compound; symmetry; system; theory; remark; result
amorphous Al2O3 with 7.2 OH/nm²; -; "tricarbonyl(cycloheptatriene)molybdenum adsorbed on a full inhibitor layer of butylphosphonic acid (bound by BuPO3H2 + OH* → PC4H10O3* + H2O; 5.4 per nm²), A = 1.11 nm² per cell"; HSE06-D3(BJ)//r2SCAN+rVV10; "not checked against measurements; one patch of a glass that a learned potential made; the reference layer relaxed to a lower form; the slab has a lower form"; energy change on adsorption of the intact molecule (negative if bound) -0.72 eV
Ti2AlC; P63/mmc; B_i migration, in the (001) plane, along the fastest axis; r2SCAN+rVV10 + harmonic transition-state theory on rescaled r2SCAN geometries and vibrations; not checked against measurements; "log10 of the diffusion coefficient in m²/s at 100 °C -21.3; log10 of the diffusion coefficient in m²/s at 400 °C -14.5; log10 of the diffusion coefficient in m²/s at 800 °C -11.4; diffusion activation energy Q (from the slope of the Arrhenius plot at 400 °C) 1.12 eV; log10 D_0 (D_0 in m²/s, T = 400 °C) -6.1"
m-phase HfO2(001) contacted on both sides by Ti3AlC(001); -; mean line of the regular Al atoms inside the electrode in a stack; PBEsol ΔSCF on r2SCAN geometries; one small model of the interface; E_B(Al 2p) relative to E_F, calibrated to one measured peak 72.38 eV
Σ9 (110)/(-7-78)[1-10] asymmetric tilt grain boundary in bcc W; -; -; r²SCAN; -; radius of the largest interstitial hole, to the nearest nucleus 2.19 Å
gaseous Ba(OH); -; name: hydroxobarium; ωB97M-V//ωB97X-D3(BJ); -; "E(cation//cation) − E(cation//neutral) -0.04 eV; energy change of the anion on relaxation from the neutral geometry -0.02 eV"
gas-phase reaction YCp2Cl → YCp2 + Cl; -; -; CCSD(T)//PBE0-D3(BJ); "not checked against measurements; the program warned about an electronic state"; bond-breaking enthalpy at 298 K 533.0 kJ/mol
gas-phase dissociative ionization e⁻ + Si(NMe2)3(OiPr) → Si(NMe2)3⁺ + OiPr + 2 e⁻; -; -; PBE0-D3(BJ)//ωB97X-D3(BJ); not checked against measurements; thermochemical onset at 0 K 9.96 eV
Al(CH3CH(CH2)CH3)2Br* → Al(CH3CH(CH2)CH3)2* + Br* on the Al/Sc-terminated Al3Sc(111) surface; -; -; harmonic transition-state theory on optB88-vdW//rev-vdW-DF2; "the same calculation in rev-vdW-DF2 missed its lab check on barriers; no saddle, as the path falls straight to the products"; "base-10 logarithm of the forward reaction rate constant in s⁻¹ at 200 °C 12.3; base-10 logarithm of the forward reaction rate constant in s⁻¹ at 300 °C 12.4; base-10 logarithm of the forward reaction rate constant in s⁻¹ at 400 °C 12.5; log10 of the reverse rate constant in s⁻¹ at 300 °C, per site at unit coverages 10.7; log10 of the reaction probability per gas-surface collision at 300 °C 0.0"
the gas-phase dissociative ionization e⁻ + Bi(OtBu) → Bi⁺ + OtBu + 2 e⁻; -; -; CCSD(T)//ωB97X-D3(BJ); "not checked against measurements; an atom's spin-orbit lowering may be too small"; thermochemical onset at 0 K 9.57 eV
the gas-phase silylation WF6 + SiH4 → W(SiH3)F5 + HF; -; -; CCSD(T)//ωB97X-D3(BJ); "not checked against measurements; its basis overbinds saddles with such heavy atoms, so the barrier is probably too low"; enthalpy of activation at 298 K (singlet pathway, from separated reactants) 217.9 kJ/mol
TiB2; P6/mmm; slip by [0001] on (11-20), glide plane in the 1.51 Å interlayer gap; LDA on r2SCAN geometries; not checked against measurements; unstable stacking fault energy γ_usf with relaxation only normal to the slip plane 4978 mJ/m²
NH3 adsorbed on a free monolayer of MoS2; -; coverage 0.72 per nm², intact; RPA@PBEsol//r2SCAN+rVV10; not checked against measurements; adsorption energy, negative when adsorption is favourable -0.09 eV
layer of SiF adsorbed on the silicon-terminated (210) face of TiSi (indexed with b < c < a); -; in-plane cell area 0.97 nm²; rev-vdW-DF2; -; "work function at a coverage of 1.0 per nm² 4.72 eV; q_Bader per adsorbate (average, 1.0 nm⁻²) -0.42 e; work function at a coverage of 6.2 per nm² 6.15 eV; q_Bader per adsorbate (average, 6.2 nm⁻²) -0.23 e; work function at a coverage of 8.2 per nm² 6.37 eV; q_Bader per adsorbate (average, 8.2 nm⁻²) -0.21 e"
dissociative electron attachment to gas-phase SiOI yielding SiI⁻ + O; -; -; ωB97M-V//ωB97X-D3(BJ); not checked against measurements; thermochemical onset at 0 K 4.20 eV
Si2H6 adsorbed on Si0.5Ge0.5(100)-(2×1), with one Cl on each dimer atom; -; coverage 0.82 per nm², reacted: split into SiH3Cl (with Cl from the surface, unbound) and SiH3 (on Ge), 1 Si-Si bond opened; ωB97M-V//r2SCAN+rVV10; "not checked against measurements; one random arrangement of the alloy; other products may be lower"; adsorption energy of the reacted state relative to the gas-phase molecule (negative if exothermic) -1.08 eV
GaP; -; tin incorporated on the phosphorus sublattice, -1 charge state, 1 × 10²⁰ defects per cm³, excluding phonon scattering by free carriers; r2SCAN + T-matrix and Boltzmann transport; "this method missed its lab check on dopants that give free carriers; the defect's scattering is probably a little low"; "mean phonon-defect scattering rate τ⁻¹ at 0.5 THz from the force-constant perturbation V_K alone 0.0035 ns⁻¹; mean phonon-defect scattering rate τ⁻¹ at 1 THz from the force-constant perturbation V_K alone 0.064 ns⁻¹; mean phonon-defect scattering rate τ⁻¹ at 1.5 THz from the force-constant perturbation V_K alone 0.45 ns⁻¹; mean phonon-defect scattering rate τ⁻¹ at 2 THz from the force-constant perturbation V_K alone 2.7 ns⁻¹; mean phonon-defect scattering rate τ⁻¹ at 3 THz from the force-constant perturbation V_K alone 59 ns⁻¹"
methylated amorphous SiO2 (a model of SiOCH), with 2.8 Si-CH3 and 1.4 OH per nm²; -; "reaction HexSH → C6H13S* + H* (by S-H scission, opening one of the surface's Si-O bonds; HexSH = hexanethiol), 1.45 nm² cell"; optB88-vdW//r2SCAN+rVV10; "not checked against measurements; one patch of a glass that a learned potential made; the slab may have a lower form"; reaction energy from the separated reactants to the adsorbed products 0.66 eV
1T-HfS2; -; tungsten incorporated on the hafnium sublattice; HSE06; -; "zero-phonon line for hole capture in charge state -1 1.11 eV; relaxation energy for hole capture in charge state -1 0.38 eV; mean phonon energy ħω for hole capture at q = -1 34 meV; S (Huang–Rhys, lower bound) for h⁺ capture at q = -1 11.4; classical nonradiative hole-trapping barrier (defect charge -1 before capture) 0.34 eV; emission peak energy for radiative hole capture in charge state -1 0.73 eV"
bare Si(100) p(2×2) surface with tilted dimers; -; Sn atom (bonded to 4 N) of intact adsorbed Sn(NMe2)4, areal coverage of 0.85 per square nanometer; r2SCAN ΔSCF on r2SCAN+rVV10 geometries; "not checked against measurements; at best metastable, as a reacted form is lower; less sure, as electrons probably drifted into a level that the hole pulls down"; "core-level Sn 3d5/2 binding-energy shift (relative to Sn bonded to 4 N in gaseous Sn(NMe2)4) 0.01 eV; final-state (screening) part of the Sn 3d5/2 shift (relative to Sn bonded to 4 N in gaseous Sn(NMe2)4) -1.90 eV"
otherwise H-covered 4H-SiC(000-1) with bilayer steps; -; "reaction PH2* → PH* + H* (decomposition of an adsorbed fragment; the group's H moves to a surface Si atom that is two bonds from its site) at two neighbouring atoms of a step's edge (Si-PH2 and bare Si), 2.62 nm² cell"; ωB97M-V//r2SCAN+rVV10 with a CCSD(T) cluster correction; r2SCAN+rVV10 missed its lab check on barriers; "reaction barrier 0.53 eV; activation energy for the back reaction 0.92 eV"
SiHN(C(CH3)(NCH(CH3)2))(CH(CH3)2) adsorbed on Cu(111); -; -; r2SCAN+rVV10//rev-vdW-DF2; the same calculation in rev-vdW-DF2 missed its lab check; E_form using CH4, NH3, SiH4 and H2 gases as references 6.12 eV
gas-phase reaction RhCp(CO)(thf) → RhCp(thf) + CO; -; thf: tetrahydrofuran; a collision-limit estimate on r2SCAN-D4//PBE0-D3(BJ); not checked against measurements; "log10 of an upper bound on the high-pressure rate constant in s⁻¹ at 200 °C -8.0; log10 of an upper bound on the high-pressure rate constant in s⁻¹ at 300 °C -3.3; log10 of an upper bound on the high-pressure rate constant in s⁻¹ at 400 °C -0.1"
gas-phase dissociation AlMe3(CO)⁺ → AlMe2(CO) + CH3⁺; -; -; ωB97M-V//ωB97X-D3(BJ); not checked against measurements; dissociation energy at 0 K 4.25 eV
isolated system of one neutral lithium atom and one neutral silicon atom; -; lowest-energy spin-unrestricted solution found; scalar-relativistic LDA; unlike r2SCAN's; net number of unpaired electrons at 1.4 Å 1
thermal ALD of Ni2Si on Ni-terminated δ-Ni2Si(100) (axes b < a < c) from Ni(iPr-dad)2, then SiH3Cl; -; doses: 10 Pa for 2 s then 100 Pa for 10 s, with 5 s purges, iPr-dad: 1,4-diisopropyl-1,4-diazabutadiene; a mean-field microkinetic model on r2SCAN+rVV10//rev-vdW-DF2 (worse than guessing on published processes); "this model missed its lab check; growth from the precursor alone may be false; the model has no sink for the precursor's carbon, so any that stays limits growth; some by-products' volatility is assumed; saturation is unsure, as dense layers rebuild the surface; no growth of Ni2Si, with solid C favoured; that may be false, as this functional puts deposition too far uphill; not yet steady"; "net GPC (Ni, 200 °C) 0.0053 atoms/nm²; net GPC (Si, 200 °C) 0.00 atoms/nm²"
gaseous PH2(OMe); -; name: methoxyphosphine; ωB97X-D3(BJ); -; "distance from the phosphorus centre to a ligand hydrogen atom 1.428 Å; distance between P and O 1.636 Å; H-P-H bond angle 92 °; angle H-P-O 100 °"
monoclinic ZrO2; -; silicon incorporated on the zirconium sublattice, charge 0, C1 symmetry, local vibrational mode: the 2nd highest of 3; RPBE at r2SCAN's lattice; "its lab check passed, but had no case like this; the structure may be metastable in r2SCAN"; harmonic vibrational wavenumber 823 cm^-1
gas-phase dissociation AlMe2(NHMe) → AlMe(NHMe) + CH3; -; -; B2GP-PLYP-D3(BJ)//ωB97X-D3(BJ); not checked against measurements; bond dissociation energy at 0 K 3.48 eV
freestanding (110)-oriented tetragonal HfO2 (P42/nmc) thin film with a thickness of 6 cation layers; -; 3.6 × 3.6 × 5.2 Å cell setting, -3% equibiaxial strain, adsorbate-free; r2SCAN on r2SCAN+rVV10 geometries; not checked against measurements; bulk energy difference ΔE (equally strained parent crystal minus unstrained monoclinic P21/c) 262.6 meV per cation
gaseous InMe2(NC4H8); -; name: dimethyl(pyrrolidino)indium; ωB97X-D3(BJ); -; vibrational zero-point energy 5.188 eV
gas-phase dissociation IrCp(CO)(PH3) → IrCp(PH3) + CO; -; -; B2GP-PLYP-D3(BJ)//ωB97X-D3(BJ); not checked against measurements; bond dissociation energy at 0 K 3.38 eV
gas-phase dissociative electron attachment e⁻ + Cu(acac)(SMe2) → Cu(SMe2) + acac⁻; -; acac: acetylacetonato; r2SCAN-D4//ωB97X-D3(BJ); not checked against measurements; thermochemical onset at 0 K 1.54 eV